Simulation summary

* Ca2Pd3Sn2 (R3m): GGA-PBEsol a-axis length 4.689 Å, length of lattice vector c 22.89 Å
* MgZn2S3 (Pmn21), N_{S} defect (next to 1 Mg and 3 Zn), 1 out of 12: r2SCAN meta-GGA a-axis length 3.817 Å, b lattice parameter 11.54 Å, length of lattice vector c 5.360 Å, average of the 4 shortest interatomic distances from the doping site 1.984 Å, ΔV_atom/V_atom -4.293 %
* Sr3CaAl8 (P3m1), La substituting for Sr (next to 12 Al and 4 Sr), 1 in 9: r2SCAN meta-GGA a-axis length 5.815 Å, length of lattice vector c 9.398 Å, average of the 16 shortest interatomic distances from the doping site 3.430 Å, ΔV_atom/V_atom -0.502 %
* Bi4Te2S (C2/m): r2SCAN+D3(BJ) a-axis length 7.513 Å, b lattice parameter 4.343 Å, length of lattice vector c 14.26 Å, mass density 8.145 g/cm³, mean distance to the closest neighbouring atom 3.024 Å, average distance d_avg from Te to the 3 nearest atoms 3.051 Å; vs experiment: Bi4Te2S (joséite-B, R-3m): density = 8.3 g/cm³ (measured on natural mineral)
* MnFe2Ga3 (Cmmm), Co_{Fe} defect, 1 out of 12: r2SCAN meta-GGA a-axis length 3.731 Å, b lattice parameter 11.35 Å, length of lattice vector c 3.741 Å, average of the 12 shortest interatomic distances from the doping site 2.645 Å, ΔV_atom/V_atom -0.260 %
* MoSi2-type Au2Al (I4/mmm), Ga substituting for Al, 1 in 16: r2SCAN meta-GGA a-axis length 3.340 Å, length of lattice vector c 8.830 Å, average of the 14 shortest interatomic distances from the doping site 2.968 Å, ΔV_atom/V_atom 0.243 %
* PtGeSb (P21/c): GGA-PBEsol a-axis length 6.470 Å, b lattice parameter 6.434 Å, length of lattice vector c 6.524 Å, mass density 10.65 g/cm³, mean distance to the closest neighbouring atom 2.545 Å, lattice angle β of the conventional cell 116.6 degrees
* ScTa2Fe9 (C2/m), Nb substituting for Ta, 1 in 6: GGA-PBEsol a-axis length 8.196 Å, b lattice parameter 4.732 Å, length of lattice vector c 8.142 Å, average of the 16 shortest interatomic distances from the doping site 2.825 Å, ΔV_atom/V_atom 0.003 %
* Mg3WN3 (Cmcm), O_{N} defect (site 1 of 2), O doping level: 4.17%: r2SCAN meta-GGA a-axis length 8.388 Å, b lattice parameter 8.634 Å, length of lattice vector c 4.426 Å, average of the 6 shortest interatomic distances from the doping site 2.171 Å, ΔV_atom/V_atom -0.234 %
* CdHgS2 (Fdd2): HSE06 hybrid DFT a-axis length 8.352 Å, b lattice parameter 8.354 Å, length of lattice vector c 11.84 Å, mass density 6.065 g/cm³, mean distance to the closest neighbouring atom 2.555 Å, average distance d_avg from S to the 4 nearest atoms 2.560 Å
* Zn8S3Se4Te (Pm), Cl_{S} defect (site 1 of 3), 1 out of 6: r2SCAN meta-GGA a-axis length 6.924 Å, b lattice parameter 4.015 Å, length of lattice vector c 13.08 Å, average of the 4 shortest interatomic distances from the doping site 2.603 Å, ΔV_atom/V_atom 2.272 %
* TaW3S7Se (Cm): r2SCAN+D3(BJ) a-axis length 25.36 Å, b lattice parameter 3.225 Å, length of lattice vector c 5.588 Å
* TiC2O6 (P21/c), Zr_{Ti} defect, 1 out of 4: HSE06 hybrid DFT a-axis length 4.804 Å, b lattice parameter 8.051 Å, length of lattice vector c 7.041 Å, average of the 6 shortest interatomic distances from the doping site 2.058 Å, ΔV_atom/V_atom 4.303 %
* CaSbSe2F (P4/nmm): r2SCAN+D3(BJ) a-axis length 3.968 Å, length of lattice vector c 14.14 Å, mass density 5.052 g/cm³, mean distance to the closest neighbouring atom 2.532 Å, average distance d_avg from Sb to the 5 nearest atoms 2.777 Å
* Sn3Ge5SeTe7 (P1), P_{Te} defect (site 2 of 7), 1 out of 14: GGA-PBEsol a-axis length 4.188 Å, b lattice parameter 7.459 Å, length of lattice vector c 13.93 Å, average of the 6 shortest interatomic distances from the doping site 2.800 Å, ΔV_atom/V_atom -2.517 %
* Ti3W5 (C2/m): r2SCAN meta-GGA a-axis length 10.05 Å, b lattice parameter 3.167 Å, length of lattice vector c 8.998 Å